First-principles data

methylated amorphous SiO2 (a model of SiOCH), with 2.8 Si-CH3 and 1.4 OH per nm², reaction O-H* + HBpin → O-B(pin)* + H2 (HBpin = pinacolborane), 1.45 nm² cell by r²SCAN+rVV10 (remark: one patch of a glass that a learned potential made; the slab may have a lower form) → length of the new B-O bond in the product 1.36 Å